Calculated properties

a single Sn adatom at an A step (with a square microfacet) of Ir(111)
functional: transition-state theory on RPBE with r2SCAN+rVV10's prefactor
remark: the same calculation in r2SCAN+rVV10 missed its lab check on barriers; only a scale, as the barrier is under 3 kT
rate per path of descending the step by a hop (250 °C): 1.1e+11 s⁻¹
rate per path of descending the step by a hop (400 °C): 2e+11 s⁻¹

a single Zn adatom at a close-packed step of Ag(100)
functional: transition-state theory on RPBE with r2SCAN+rVV10's prefactor
remark: the same calculation in r2SCAN+rVV10 missed its lab check on barriers
rate per path of descending the step by a hop (25 °C): 1.8e+09 s⁻¹
rate per path of descending the step by a hop (100 °C): 8.9e+09 s⁻¹
rate per path of descending the step by a hop (250 °C): 5.5e+10 s⁻¹
rate per path of descending the step by a hop (400 °C): 1.5e+11 s⁻¹

a single W adatom at an A step (with a square microfacet) of Cu(111)
functional: transition-state theory on PBEsol with r2SCAN+rVV10's prefactor
remark: the same calculation in r2SCAN+rVV10 missed its lab check on barriers; the adatom is metastable, as it's lower once it enters or rearranges the surface
rate per path of descending the step by a hop (25 °C): 3.5e-05 s⁻¹
rate per path of descending the step by a hop (100 °C): 0.079 s⁻¹
rate per path of descending the step by a hop (250 °C): 520 s⁻¹
rate per path of descending the step by a hop (400 °C): 69000 s⁻¹

a single Ir adatom at an A step (with a square microfacet) of Os(0001)
functional: transition-state theory on r2SCAN+rVV10
remark: this method missed its lab check on barriers
rate per path of descending the step by a hop (25 °C): 2.3 s⁻¹
rate per path of descending the step by a hop (100 °C): 590 s⁻¹
rate per path of descending the step by a hop (250 °C): 340000 s⁻¹
rate per path of descending the step by a hop (400 °C): 1.1e+07 s⁻¹